{"compound": "HF2Si–OSiF3", "method": "MP2 (Psi4)", "energy of reaction with the CF radical [eV]": -1.222}